La6AsP3Se2 in No. 5 | r2SCAN | density of states within about 0.4 eV of the Fermi energy: 0.334 states/eV per atom
BaSrLa2Zn4Si4 in No. 12 | HSE06 | density of states within about 0.4 eV of the Fermi energy: 0.352 states/eV per atom | Γ-point frequency of the computational cell's topmost phonon branch: 312.9 1/cm
CoIn4 in No. 68, at the lattice parameters of CoSn4 | TM | density of states within about 0.4 eV of the Fermi energy: 0.775 states/eV per atom
BaCd2Ge2 in Fmmm | r2SCAN | density of states within about 0.4 eV of the Fermi energy: 0.249 states/eV per atom | Γ-point frequency of the computational cell's topmost phonon branch: 214.4 1/cm
Hf2Nb4CN5 in No. 156 | HSE06 | density of states within about 0.4 eV of the Fermi energy: 0.327 states/eV per atom
Pt2AlGe in No. 26 | LDA | density of states within about 0.4 eV of the Fermi energy: 0.253 states/eV per atom
TlFeS2 in No. 12 | HSE06 (remark: not the ground state; doubtful: it relaxed to a cell whose proportions differ from the given one's by over 8%) | density of states within about 0.4 eV of the Fermi energy: 0.268 states/eV per atom
Mo3RuCN in No. 5 | r2SCAN+SOC | density of states within about 0.4 eV of the Fermi energy: 0.629 states/eV per atom
ScRh2Si2 in No. 69 | LDA | density of states within about 0.4 eV of the Fermi energy: 0.443 states/eV per atom
CuPbGeAs3 in P1 | PBEsol | density of states within about 0.4 eV of the Fermi energy: 0.217 states/eV per atom | Γ-point frequency of the computational cell's topmost phonon branch: 252.6 1/cm | formation energy referenced to the Cc phases of CuGe2As3 and CuPb2As3: 7.084 meV per atom
CoGe4 in No. 68 | PBEsol | density of states within about 0.4 eV of the Fermi energy: 0.337 states/eV per atom | polycrystalline shear modulus in the Voigt-Reuss-Hill approximation: 57.80 GPa | VRH Young's modulus: 143.8 GPa | Γ-point frequency of the computational cell's topmost phonon branch: 260.6 1/cm | isotropic Poisson ratio (VRH): 0.244 | speed of sound (longitudinal, polycrystalline): 4.822 km/s
CoAuSn4 in P4/mmm | r2SCAN+rVV10 | density of states within about 0.4 eV of the Fermi energy: 0.465 states/eV per atom